First-principles data

## Ac(OH)2Cl (space group P21/m)
DFT-r2SCAN results
calculated lowest direct bandgap including spin-orbit interaction: 5.49 eV

## CaThB2O6 (space group No. 148)
DFT-r2SCAN results
calculated lowest direct bandgap including spin-orbit interaction: 5.43 eV

## CaSbO2Br (space group No. 11)
DFT-r2SCAN results
calculated lowest direct bandgap including spin-orbit interaction: 4.05 eV

## SnF3 (space group No. 15)
DFT-r2SCAN results
calculated lowest direct bandgap including spin-orbit interaction: 4.12 eV

## AuMgCsSe2 (space group No. 67)
r2SCAN+rVV10 results
calculated lowest direct bandgap including spin-orbit interaction: 2.25 eV

## AlHgKBr4 (space group No. 74)
r2SCAN+rVV10 results
calculated lowest direct bandgap including spin-orbit interaction: 2.91 eV

## Sn4GeS5 (space group No. 79)
DFT-r2SCAN results
calculated lowest direct bandgap including spin-orbit interaction: 0.53 eV

## SnBaGe (space group No. 156)
DFT-r2SCAN results
calculated lowest direct bandgap including spin-orbit interaction: 0.06 eV

## Tl5SbO5 (space group Cmc21)
DFT-r2SCAN results
calculated lowest direct bandgap including spin-orbit interaction: 1.62 eV

## Sr3LaSb3 (space group Cc)
r2SCAN+rVV10 results
calculated lowest direct bandgap including spin-orbit interaction: 0.90 eV

## Sr2Cs2SbP (space group No. 99)
r2SCAN+rVV10 results
calculated lowest direct bandgap including spin-orbit interaction: 1.64 eV

## AgLaTe2 (space group No. 113)
r2SCAN+rVV10 results
calculated lowest direct bandgap including spin-orbit interaction: 1.27 eV